Simulation summary

Q: What does ωB97M-V//ωB97X-D3(BJ) give for gaseous Fe(CO)4(PF3)⁺ (cation of: tetracarbonyl(trifluorophosphine)iron)?
A: The ground-state 2S + 1 value is 2.

Q: What does ωB97M-V//ωB97X-D3(BJ) give for gaseous Rh(CH3O)2Cl?
A: The 2S + 1 of the lowest-energy spin state is 1.

Task: estimate the ωB97M-V//ωB97X-D3(BJ) result for gaseous RhCp(vtms)⁺ (cation of: (cyclopentadienyl)(vinyltrimethylsilane)rhodium).
Answer: ground-state 2S + 1 value 2

Q: What does ωB97M-V//ωB97X-D3(BJ) give for gaseous V(vinyl)4⁺ (rearranged, cation of: tetravinylvanadium)?
A: The ground-state 2S + 1 value is 3.

Task: estimate the ωB97M-V//ωB97X-D3(BJ) result for gaseous Co(CH3)Cp.
Answer: 2S + 1 of the lowest-energy spin state 4

Q: What does ωB97M-V//ωB97X-D3(BJ) give for gaseous Cu(NH2)2I (remark: spin-contaminated)?
A: The 2S + 1 of the lowest-energy spin state is 1.

Task: estimate the ωB97M-V//ωB97X-D3(BJ) result for gaseous Cu(acac)(CH3) (acac: acetylacetonate).
Answer: 2S + 1 of the lowest-energy spin state 2

Q: What does ωB97M-V//ωB97X-D3(BJ) give for gaseous FeCpEt(CO)2⁺ (cation of: dicarbonyl(cyclopentadienyl)(ethyl)iron)?
A: The ground-state 2S + 1 value is 2.

Task: estimate the ωB97M-V//ωB97X-D3(BJ) result for gaseous Ni(OH)Cl.
Answer: 2S + 1 of the lowest-energy spin state 3

Task: estimate the ωB97M-V//ωB97X-D3(BJ) result for gaseous Rh(SiHCl2)Cl2 (remark: a ground state's spin is unsure).
Answer: 2S + 1 of the lowest-energy spin state 1

Q: What does ωB97M-V//ωB97X-D3(BJ) give for gaseous Ni(OH)(dmap) (name: (1-dimethylamino-2-propoxo)(hydroxo)nickel)?
A: The ground-state 2S + 1 value is 3.

Task: estimate the ωB97M-V//ωB97X-D3(BJ) result for gaseous WH2Br3.
Answer: 2S + 1 of the lowest-energy spin state 2

Task: estimate the ωB97M-V//ωB97X-V result for gaseous Ru(HCOO)Cl3.
Answer: 2S + 1 of the lowest-energy spin state 3